HSE12s run on TiMo₂Te₆ (R3̄, #148) (remark: doubtful: a missing or small moment may come from starting with too little spin, or none) finished: average DOS within approximately ±0.4 eV of the Fermi level = 0.376 states/eV per atom
DFT (r2SCAN) run on Pt3Ga (R-3m) finished: average DOS within approximately ±0.4 eV of the Fermi level = 0.571 states/eV per atom, max. Γ phonon freq. (computed cell) = 204.1 cm-1